Calculated properties

Bi₄PO₄I (space group C2/m, no. 12) | SevenNet-l3i5 (machine-learned potential) | VRH shear modulus G: 24.84 GPa | aggregate Young's modulus Y (VRH): 63.33 GPa | VRH Poisson's ratio: 0.275 | longitudinal wave speed cL in a polycrystal: 3.053 km/s | aggregate shear-wave velocity VS: 1.701 km/s | θD^el: 206.2 K